With optPBE-vdW, we obtain for the (101) surface of HfSb2 (I4/mcm) (4.5 Å film) a density of states within about 0.2 eV of the Fermi level of 0.746 states/eV per atom. Calculations on a (100)-oriented surface of WRh2Co intermetallic (Ama2, No. 40) (film 8.5 angstroms in thickness) with DFT-PBEsol yield a density of states within about 0.2 eV of the Fermi level of 0.897 states/eV per atom, a spin polarisation near the Fermi level of -20.43 % and a largest spin moment on one atom of 0.965 μB. Calculations on a (10-10)-oriented surface of In2Sn7 intermetallic (P-31m, No. 162) (film 19.7 angstroms in thickness) with DFT (r2SCAN) (remark: doubtful: this method may have relaxed the cell to another structure than the given one) yield a density of states within about 0.2 eV of the Fermi level of 0.480 states/eV per atom. Calculations on a (100)-oriented surface of TaNb2W8 intermetallic (C2/m, No. 12) (film 7.8 angstroms in thickness) with r2SCAN+rVV10 yield a density of states within about 0.2 eV of the Fermi level of 0.881 states/eV per atom. Calculations on a (110)-oriented surface of FeCo2Pt intermetallic (P4mm, No. 99) (film 3.7 angstroms in thickness) with DFT (r2SCAN) yield a density of states within about 0.2 eV of the Fermi level of 0.750 states/eV per atom, a spin polarisation near the Fermi level of -60.76 % and a largest spin moment on one atom of 3.178 μB. Calculations on a (001)-oriented surface of FeCo2Al8 intermetallic (Immm, No. 71) (film 5.3 angstroms in thickness) with DFT (r2SCAN) (remark: not the ground state; doubtful) yield a density of states within about 0.2 eV of the Fermi level of 0.499 states/eV per atom, a spin polarisation near the Fermi level of 0.72 % and a largest spin moment on one atom of 1.705 μB. Calculations on Ti3Rh intermetallic (Cmcm, No. 63) with vdW-DF3-opt1 yield a density of states within about 0.2 eV of the Fermi level of 1.007 states/eV per atom. With r2SCAN+SOC, we obtain for HfPd2Au6 intermetallic (C2/m, No. 12) a density of states within about 0.2 eV of the Fermi level of 0.339 states/eV per atom.